Simulation summary

At the r²SCAN level, Sc₃S (Cmcm) ([010] axis strained uniaxially by +3%) shows a volume of 20.4 Å³/atom.
According to MACE-MPA-0 (machine-learned potential), Zr₂VW₃ (P4/mmm) has a formation energy of 0.16 eV/atom.
At the GGA-PBEsol level, MgHgSn₂As₄ (I4̄) shows an elastic constant C44 of 30.08 GPa, a Poisson's ratio (Hill average) of 0.317, a longitudinal speed of sound in a polycrystal of 3.809 km/s, a transverse speed of sound in a polycrystal of 1.970 km/s and an elastic Debye temperature of 216.6 K.
At the r²SCAN level, Cr2ZrS4 (C2/m) (spins alternating (010) planes) shows a theoretical band gap of 0.00 eV.
At the r2SCAN+rVV10 level, SrPtO₃ (P6₃/mmc) shows a theoretical band gap of 2.01 eV.
According to GGA-PBEsol, MnCo₂Al (P4₂/mmc) (remark: doubtful: the average over energy may be far from the value at the Fermi level itself, and can even change the other way) has a density of states within about 0.4 eV of the Fermi level of 0.642 states/eV per atom.
At the r²SCAN level, Pd5Pt4 (C2/m) (on the lattice of Pd5Au4) shows a theoretical band gap of 0.00 eV.
At the mBEEF level, Zr₃IrCoNiAl₃ (P6̄) shows a volume of 16.0 Å³/atom.
As measured, unstrained GaN (cubic, F-43m) has a band gap of 3.23 eV (300 K). According to HSE06@PBE, cubic GaN ([110] axis strained uniaxially by -0.8%) has a theoretical band gap of 3.01 eV.
At the SevenNet-l3i5 (machine-learned potential) level, Sc₃Ag₂Si₄ (C2/m) shows a shear modulus (Hill average) of 29.43 GPa, a Young's modulus (Hill average) of 79.77 GPa, a Poisson's ratio (Hill average) of 0.355, a longitudinal speed of sound in a polycrystal of 5.220 km/s, a transverse speed of sound in a polycrystal of 2.473 km/s and an elastic Debye temperature of 317.6 K.
At the r²SCAN level, CaAuAs (P6̄m2) ([11̄00] axis strained uniaxially by -2.4%) shows a density of states within about 0.2 eV of the Fermi level of 0.237 states/eV per atom, a mean Fermi velocity of 4.437 10⁵ m/s, an energy relative to the unstrained cell of 4.115 meV/atom and a uniaxial stress, positive in tension of -2.513 GPa.
At the HSE level, Sc₂TiVO₆ (R3) (remark: not the ground state) shows a magnetic moment of 0.30 μB/atom.